First-principles data

We ran LC-ωPBE-D3(BJ)/SMD//B3LYP-D4 on the aqueous cleavage of the Si-O bond of Si(CH3)(OH)2-OSi(OH)3 (a cluster model of a low-k organosilicate) by HF with H3O⁺ (3 further explicit waters, etchant at 1 mol/L, its parts already together, associative path) (remark: this method missed its lab check; the change with temperature is unreliable) and found that its common logarithm of the transition-state theory (TST) rate per bond per second with 1 molar pre-associated etchant at 80 °C is 2.2. When aqueous-phase silicon–nitrogen bond scission by HF in silicon oxynitride modeled as the Si(OSiH3)2(NH2)-NHSiH3 cluster (3 additional explicit water molecules, 1 M etchant, associative mechanism) is calculated with LC-ωPBE-D3(BJ)/SMD//B3LYP-D4 (remark: this method missed its lab check; the change with temperature is unreliable; probably overstates the barrier, as another protonated group would leave first; ωB97M-V's Si-N barriers are far below those from measured etch rates), the log10 of the reaction rate per bond in 1/s from the Eyring equation at 80 °C with 1 M etchant is 5.8. We ran PBE0-D3(BJ)/SMD//B3LYP-D4 on Si(OSiH3)2F-OSiH3 + NH4⁺/F⁻ (aqueous Si–O cleavage, SiO2 cluster model) (associative reaction path, 1 M etchant as a preformed complex, 3 added explicit waters) (remark: this method missed its lab check; the change with temperature is unreliable) and found that its common logarithm of the transition-state theory (TST) rate per bond per second with 1 molar pre-associated etchant at 80 °C is -0.5. We ran DLPNO-CCSD(T)/CBS//B3LYP-D4 plus ωB97M-V/SMD solvation on the aqueous cleavage of the Si-N bond of Si(OH)2-NH in the ring Si(OH)2NH(SiH2NH) (a cluster model of silicon nitride) by water (associative route in pure H₂O, 3 explicit waters in addition to the reactants) (remark: this method missed its lab check; the change with temperature is unreliable; ωB97M-V's Si-N barriers are far below those from measured etch rates) and found that its lg(k/s⁻¹) per bond from Eyring theory in pure H2O at 80 °C is 4.0 and its lg(k/s⁻¹) per bond from Eyring theory in pure H2O at 160 °C is 3.9. When wet-chemical Ge-Si bond oxidation in native-oxide-capped SiGe (cluster model Ge(OSiH3)(SiH3)2-SiH3) by aqueous HO2⁻ (extra explicit H2O: 3, etchant: 1 mol/L, reaction type: multistep oxidation) is calculated with PBE0-D3(BJ)/SMD//B3LYP-D4 (remark: this method missed its lab check; the change with temperature is unreliable; ωB97M-V's barriers for Ge and SiGe are far above those from measured etch rates), the log10 of the reaction rate per bond in 1/s from the Eyring equation at 80 °C with 1 M etchant is 7.7. When hydrolysis of the Si–O bond in the SiO2 cluster model Si(OH)3-OSi(OH)3 by H2O in aqueous solution (associative route in pure H₂O, 2 explicit waters in addition to the reactants) is calculated with r2SCAN-D4/SMD//B3LYP-D4 (remark: this method missed its lab check; the change with temperature is unreliable), the lg(k/s⁻¹) per bond from Eyring theory in pure H2O at 80 °C is 0.1 and the lg(k/s⁻¹) per bond from Eyring theory in pure H2O at 160 °C is 0.4. When HF-assisted hydrolysis of the Si-Br bond of Si(SiH3)3-Br (cluster model of halogen-etched Si) in water (3 additional explicit water molecules, 1 M etchant, associative mechanism) is calculated with ωB97M-V/C-PCM//B3LYP-D4 (remark: this method missed its lab check; the change with temperature is unreliable; rough, as its top isn't a saddle), the log10 of the reaction rate per bond in 1/s from the Eyring equation at 80 °C with 1 M etchant is 4.8. When the aqueous cleavage of the Zr-O bond of Zr(OH)2F-OZr(OH)3 (a cluster model of ZrO2) by HCl (3 further explicit waters, etchant at 1 mol/L, its parts already together, a path on which the metal first binds the new group) is calculated with PBE0-D3(BJ)/SMD//B3LYP-D4 (remark: this method missed its lab check; the change with temperature is unreliable; the metal has fewer neighbors than in many solids, so may react far more easily than its film; the metal may hold too few waters; ωB97M-V's barriers on metals are below measured ones; forms with a further bridge, which can be much lower, were left out), the common logarithm of the transition-state theory (TST) rate per bond per second with 1 molar pre-associated etchant at 80 °C is 5.9. When the aqueous cleavage of the Ga-N bond of Ga(OH)2(H2O)-NH2 (a cluster model of GaN) by water (3 further explicit waters, in pure water, hydrolysis) is calculated with LC-ωPBE-D3(BJ)/SMD//B3LYP-D4 (remark: this method missed its lab check; the change with temperature is unreliable; the metal has fewer neighbors than in many solids, so may react far more easily than its film; the metal may hold too few waters; ωB97M-V's barriers on metals are below measured ones), the lg(k/s⁻¹) per bond from Eyring theory in pure H2O at 80 °C is 3.5 and the lg(k/s⁻¹) per bond from Eyring theory in pure H2O at 160 °C is 3.8. We ran PBE0-D3(BJ)/SMD//B3LYP-D4 on the cleavage of the P–F bond of [PH(O)2-F]⁻ by OH⁻ in water (explicit solvation by 3 extra waters, 1 molar etchant, direct channel, not via an adduct) (remark: this method missed its lab check; the change with temperature is unreliable; continuum solvation is poor at so high a charge) and found that its log10 of the reaction rate per bond in 1/s from the Eyring equation at 80 °C with 1 M etchant is -1.2. We ran LC-ωPBE-D3(BJ)/SMD//B3LYP-D4 on the aqueous oxidation of the Si-As bond of SiH2(OH)-AsH2 (a cluster model of arsenic-doped silicon) by HO2⁻ (3 further explicit waters, etchant at 1 mol/L, multistep oxidation) (remark: this method missed its lab check; the change with temperature is unreliable) and found that its log10 of the reaction rate per bond in 1/s from the Eyring equation at 80 °C with 1 M etchant is 4.0. We ran LC-ωPBE-D3(BJ)/SMD//B3LYP-D4 on Si–Ge scission by OH⁻(aq) in SiGe underneath its native oxide (cluster model: Si(OSiH3)3-GeH3) (3 additional explicit water molecules, 1 M etchant, associative mechanism) (remark: this method missed its lab check; the change with temperature is unreliable; ωB97M-V's barriers for Ge and SiGe are far above those from measured etch rates) and found that its log10 of the reaction rate per bond in 1/s from the Eyring equation at 80 °C with 1 M etchant is 3.4. When aqueous acidic Si–N hydrolysis in a silicon nitride cluster model (ring Si(OH)2NH(SiH2NH), site Si(OH)2-NH, acid H3O⁺) (3 additional explicit water molecules, 1 M etchant, associative mechanism) is calculated with LC-ωPBE-D3(BJ)/SMD//B3LYP-D4 (remark: this method missed its lab check; the change with temperature is unreliable; ωB97M-V's Si-N barriers are far below those from measured etch rates), the log10 of the reaction rate per bond in 1/s from the Eyring equation at 80 °C with 1 M etchant is 10.1 and the log10 of the reaction rate per bond in 1/s from the Eyring equation at 160 °C with 1 M etchant is 9.1. When the aqueous cleavage of the Si-H bond of Si(OH)-H on an edge of a ten-atom cage cut from silicon and capped with H, as on a (100) face (a cluster model of silicon) by HF2⁻ (3 additional explicit water molecules, 1 M etchant, associative mechanism) is calculated with LC-ωPBE-D3(BJ)/SMD//B3LYP-D4 (remark: this method missed its lab check; the change with temperature is unreliable), the log10 of the reaction rate per bond in 1/s from the Eyring equation at 80 °C with 1 M etchant is -0.4. When the breaking of the germanium-hydrogen bond in Ge(GeH3)2(SiH3)-H (a molecular model of SiGe) by the F⁻ ion in water (explicit solvation by 3 extra waters, 1 molar etchant, direct channel, not via an adduct) is calculated with ωB97M-V/C-PCM//B3LYP-D4 (remark: this method missed its lab check; the change with temperature is unreliable; ωB97M-V's barriers for Ge and SiGe are far above those from measured etch rates), the log10 of the reaction rate per bond in 1/s from the Eyring equation at 80 °C with 1 M etchant is -14.7. When the cleavage of the Si–Sn bond by aqueous HF2⁻ in the SiH3-SnH3 cluster model of SiGeSn (3 additional explicit water molecules, 1 M etchant, associative mechanism) is calculated with LC-ωPBE-D3(BJ)/SMD//B3LYP-D4 (remark: this method missed its lab check; the change with temperature is unreliable), the log10 of the reaction rate per bond in 1/s from the Eyring equation at 80 °C with 1 M etchant is 0.9.